Calculated properties

| Compound | Symmetry | System | Method | Remark | Result |
|---|---|---|---|---|---|
| bond scission of adsorbed NH2NH that gives NH2N* and H* on rhodium (100) | - | - | r2SCAN+rVV10//rev-vdW-DF2 | not checked against measurements | surface reaction energy ΔE, each adsorbate in its own cell -0.02 eV |
| Si2N2O | Cmc21 | P on Si's site next to P on Si's site, charge +1, spin 1/2, about C1 symmetry, nucleus: N with 1 P at 1.66 Å and 2 Si at 1.75 to 1.76 Å, 4.69 Å from the atom with the most spin | HSE06 | this charge is never the stable one | ¹⁴N HFC principal value A_ii (lowest in magnitude) 2.99 MHz; ¹⁴N HFC principal value A_ii (second largest in magnitude) 3.04 MHz; largest-magnitude principal value of the ¹⁴N hyperfine tensor 6.90 MHz; core-polarization correction to the ¹⁴N Fermi-contact hyperfine coupling -1.16 MHz |
| an extra Co atom in organosilicate glass (SiCOH) with one methyl group to three Si | - | mean over cells' lowest sites | r²SCAN | not checked against measurements; the glass is a bond-switching model | (2+/+) CTL above the VBM 1.50 eV; (+/0) CTL above the VBM 3.92 eV; (0/-) CTL above the VBM 4.82 eV |
| Si(100)-(2×1) passivated with one H per dimer atom (two per dimer) at an adsorbed HF coverage of 2.5 per nm² | - | 1.18 nm² slab cell | r2SCAN+rVV10 | a rebuilt layer, which a real surface needn't reach; this method missed its lab check on level shifts | ΔV_vac relative to the unmodified surface, referenced to the bulk-like potential in the slab interior 0.39 eV |
| ordered In0.5Al0.5P | P-4m2 | Li_In defect, dopant-favourable growth limit, (Δμ_Li, Δμ_In) = (-1.19, -0.64) eV with respect to the elements | r2SCAN with HSE06 band edges | not checked against measurements | formation energy (charge -2, Fermi level at VBM) 3.67 eV; formation energy with the Fermi level at midgap 1.41 eV |
| 4H-silicon carbide | - | (Cl_C + As_Si) complex, on the hexagonal C and hexagonal Si sites, net moment 1 μB at charge +1 and 0 μB at charge 0 | DD-r2SCAN | depends on the cell's size; such values missed their lab check | structural relaxation energy of the q = +1 state from the atomic positions of the q = 0 state 0.54 eV; Huang–Rhys factor for lattice relaxation after the charge-state change 0 → +1, evaluated in charge state +1 8.5; effective harmonic phonon energy of the q = +1 potential energy curve in the +1/0 configuration coordinate diagram 58 meV; structural relaxation energy of the q = 0 state from the atomic positions of the q = +1 state 0.38 eV; Huang–Rhys factor for lattice relaxation after the charge-state change +1 → 0, evaluated in charge state 0 5.7; effective harmonic phonon energy of the q = 0 potential energy curve in the +1/0 configuration coordinate diagram 58 meV |
| hexagonal-phase La2O3(0001), bare | - | band of the rock of CH3 bonded to Si (mixed with the antisymmetric Si-C stretch of CH3 bonded to Si; the lower in wavenumber of 2 such; 2 modes per cell) at the reacting site after the step SiMe3(NMe2) → SiMe3* + NMe2*, 1.2 nm² per periodic cell | PBEsol | such values missed their lab check in r2SCAN+rVV10; the product may have lower forms | intensity-weighted ⟨ν̃_harm⟩ 729 cm-1 |
| m-zirconium dioxide | - | (Si_Zr + Si_Zr) complex, charge -1, spin 1/2, about C1 symmetry, nucleus: Zr with 7 O at 2.07 to 2.26 Å, 3.37 Å from the atom with the most spin | DD-PBE0 on HSE06 geometries | hardly checked against measurements for such a metal; this charge is never the stable one; much of the isotropic part may be the PAW potential's error; the isotropic part is numerically unsure by about 3 MHz; the orbital term is left out, and may be large; the isotropic part lacks core polarization | ⁹¹Zr isotropic hyperfine coupling constant 19.3 MHz |
| bare AlN (10-10) substrate | - | surface Al atom (bonded to 3 N, and to F of the adsorbate; 0.2 Å above the adsorbate-free surface's top heavy atom) beside reacted MoF6 (split into F4Mo (on Al and N) and 2 × F (on Al)), surface concentration Γ = 1.08 nm⁻² | HSE06 ΔSCF on r2SCAN+rVV10 geometries | its lab check passed, but had no case like this; its calibration, in a metal, may not carry over; other products may be lower | Al 2p3/2 core ionization energy (relative to the vacuum level of the surface with no adsorbate, calibrated using one experimental peak) 77.23 eV |
| a single Co adatom on two layers of pseudomorphic Rh on Ru(0001) | - | - | transition-state theory on r2SCAN+rVV10 with PBEsol's prefactor | not checked against measurements; the program warned about an electronic state; the slab's magnetism may be an artefact; the added element's arrangement is assumed | Γ_hop per path in the easiest direction at 25 °C 4.1e+09 s⁻¹; Γ_hop per path in the easiest direction at 100 °C 1.6e+10 s⁻¹; Γ_hop per path in the easiest direction at 250 °C 7.5e+10 s⁻¹ |
| low-density non-crystalline SiO2 | - | one NO molecule, at the migration bottleneck of one glass model, centred 3.23 Å from the nearest atom before gas insertion, tightest contact 3.22 Å from guest N to host O | PBE0-D3(BJ) on r2SCAN+rVV10 geometries | not checked against measurements; the glass is a bond-switching model; the search can miss sites where the gas takes an electron or reacts; the top is approximate, as no saddle converged | activation energy for permeation, from the gas phase to the top of the easiest path through the glass -0.19 eV; diffusion activation energy E_D (maximum along the most favourable pathway through the glass, measured from the most stable site) 0.07 eV |
| NiSi | Pnma | MnP-type structure, axes b < a < c, in uniaxial strain normal to (001), lateral lattice held | r²SCAN | not checked against measurements; the structure may change to another form before the highest stress; not well converged with the k-mesh, so an early peak may not be real; in r2SCAN an instability sets in before the peak | ideal strength under uniaxial strain (first maximum of the true stress) 29.5 GPa; engineering strain corresponding to the ideal tensile strength 33 %; ideal strength σ_max normalised to the longitudinal elastic modulus 0.115 |
| monoclinic hafnia | P2_1/c | (Zr_Hf + C_O) complex, charge +1, spin 1/2, on the O site with 3 Hf at a mean 2.08 Å, about C1 symmetry, nucleus: O with 1 C at 1.45 Å, 2 Hf at 2.21 Å and 1 Zr at 2.22 Å, 1.45 Å from the atom with the most spin | PBEsol on HSE06 geometries | - | ¹⁷O isotropic hyperfine coupling constant -5.86 MHz; axial component of the ¹⁷O hyperfine tensor, (A∥ − A_iso)/2 -12.3 MHz; oxygen-17 quadrupole coupling constant (QCC) -6.77 MHz; spin density integrated over the atom's Voronoi cell 0.079 electrons |
| Ga-Zn-O in the amorphous phase (Ga:Zn at. ratio 5:1) | - | Ga atom (bonded to 4 O; 2.89 Å from the defect) at an O vacancy (charge 0; the missing O was bonded to 2 Ga and 1 Zn; nearest metals Ga at 1.6 Å, Ga at 1.6 Å, Zn at 2.3 Å, Ga at 2.9 Å and Ga at 3.2 Å) | r²SCAN | not checked against measurements; a learned potential made the glass; with the core hole its sign may differ | initial-state chemical shift of the Ga 1s binding energy from its mean in the defect-free film 0.34 eV; ΔE_B(Ga 1s, initial state) with respect to the same site in the defect-free cell 0.08 eV |
| Ni5Al3 | Cmmm | O at a vacancy of Ni near Ni on Al's site, replacing one 2b Al atom, with the a axis shorter than b | r²SCAN | probably only metastable against splitting into two defects; another form has nearly the same energy; it's magnetic in only some functionals | relaxation volume in a 192-site supercell -1.5 Å3; separation between the defect atom and its nearest Al neighbour 1.83 Å; net atomic charge of the O defect atom from Bader analysis -1.65 e |
| ordered GeSe0.75S0.25 | P-1 | Te_Se defect, chemically ordered alloy, 2i site, 3 Ge neighbors, mean bond length 2.56 Å | r2SCAN+rVV10 with HSE06 band edges | - | sole stable charge state 0.00 e |
| Si–H bond-breaking reaction of Si(SiH3)3–H, a cluster model for Si, with F⁻(aq) | - | 1 M etchant, 4 more waters treated explicitly, associative channel | r2SCAN-D4/SMD//B3LYP-D4 | this method missed its lab check | Gibbs free energy of activation ΔG‡ at 25 °C for the greatest climb from the reactants or any previously reached minimum 114.0 kJ mol⁻¹; log10 of the Eyring rate constant per bond (s⁻¹) at 25 °C and 1 M etchant -7.2 |
| second transition state in the aqueous cleavage of the Si-N bond of Si(NH2)F2-NHSiH3 (a silicon nitride cluster model) by OH⁻ with N(CH3)4⁺ | - | 3 further explicit waters, etchant at 1 mol/L, its parts already together, associative path; at this point: H transfer | ωB97M-V/SMD//B3LYP-D4 | - | bond order (Wiberg) of the Si–N linkage to the departing fragment 0.48; IAO charge on the central Si atom 1.88 e; IAO-derived partial atomic charge on the N being displaced -1.05 e |
| ordered Mg0.5Zn0.5Se | P-4m2 | Be_Mg defect, alloy with an ordered atomic arrangement | HSE06 | - | sole stable charge state 0.00 e |
| Ga-Zn-O in the amorphous phase (Ga:Zn at. ratio 1:2) | - | O atom (bonded to 1 Ga and 2 Zn; 3.54 Å from the defect) at interstitial H (charge +1; as a hydroxyl; nearest metals Zn at 2.4 Å, Ga at 2.4 Å, Zn at 2.5 Å, Zn at 2.7 Å and Ga at 2.9 Å) | r²SCAN | such values missed their lab check; a learned potential made the glass | C_Q(¹⁷O) 4.69 MHz; asymmetry η_Q of the quadrupole coupling tensor 0.37 |
| molybdenum (Mo) | Im-3m | cleavage along a (100) plane doped with Pd at Mo sites, Pd areal density 2.52 nm⁻², i.e. 1 per 4 in-plane primitive cells, uncharged cell, interlayer spacing 1.58 Å at the cut | r2SCAN+rVV10 on r2SCAN geometries | not checked against measurements; r2SCAN probably overstates the clean faces' magnetism | W_sep(with Pd) − W_sep(pure) per Pd atom for rigid cleavage -2.50 eV; critical stress σ_c for rigid cleavage, estimated at the r²SCAN peak-stress opening 39.1 GPa; relative change in maximum cleavage stress with respect to the pristine crystal, estimated at the separation where the r²SCAN traction peaks -12.4 % |
| monoclinic gallium(III) oxide | - | (Va_Ga + Hf_Ga) complex, on Ga bonded to 4 O at 1.84 Å on average and Ga bonded to 4 O at 1.84 Å on average, magnetization 2 μB per cell at charge +2 and 1 μB per cell at charge +1 | DD-r2SCAN | one charge is never the lowest (negative U); the pair isn't bound at some charges; such values missed their lab check | E_em for electron capture at q = +2 (vertical, if radiative) 0.87 eV; vertical optical ionization energy, electron to the conduction band, initial charge state +1 5.18 eV |
| the reaction Al(CH3)ClI* → Al(CH3)Cl* + I* on Al-terminated D023-ZrAl3(110) | - | - | optB88-vdW//rev-vdW-DF2 | the same calculation in rev-vdW-DF2 missed its lab check; no saddle, as the path falls straight to the products; the top lies below the separated reactants or products | energy of the highest point on the proposed path relative to the adsorbed reactant -0.07 eV; E_max of the proposed path vs. gas-phase reactant -2.06 eV |
| 6-cation-layer CeO2(100) slab (fluorite, Fm-3m) in vacuum | - | HCl uptake: 1 per 29 Å² per face | PBEsol on r2SCAN+rVV10 geometries | not checked against measurements | surface energy γ (mean of both faces, relative to the crystal and free HCl at 0 K) 0.55 J/m²; relative energy with respect to bulk fluorite (Fm-3m) and gas-phase HCl at 0 K 169.5 meV per cation; energy of adsorption on the initially bare film, per HCl (negative when energetically favoured) -1.995 eV |